Computed values

With r2SCAN meta-GGA, we obtain for La2TiRh3P4 [P-4m2] a distance between the nearest rhodium and phosphorus atoms of 2.35 Å, a distance between the nearest titanium and phosphorus atoms of 2.51 Å and a distance between the nearest lanthanum and phosphorus atoms of 3.11 Å.